Computed values

At the GGA-PBEsol level, the (010) surface of SnSi2Ge3 (space group Imm2) (6.0 Å film, hydrogen-capped) (remark: doubtful: it includes the strain energy of another functional's geometry) shows a surface energy relative to the bulk and H2 molecules of 0.251 J/m². According to r²SCAN, the (010) face of SnSi₃ (space group Fmm2) (9.6 Å thick hydrogen-passivated film) has a surface energy relative to the bulk and H2 molecules of 0.319 J/m².